DFT results

At the r²SCAN level, P substituting for Ni at the coincidence interface of Si-terminated NiSi2(111) with Ti-terminated TiN(111) (substituting on the most compressed Ni site, one solute atom per 0.88 nm², matched at 7:12 surface cells, rotated by 10.9°, TiN strained by -2.8% and -2.8%) (remark: not checked against measurements; an idealized interface, with no sites tried inside the TiN) shows an E_seg relative to a substitutional site in bulk NiSi2 (negative if bound) of -0.57 eV.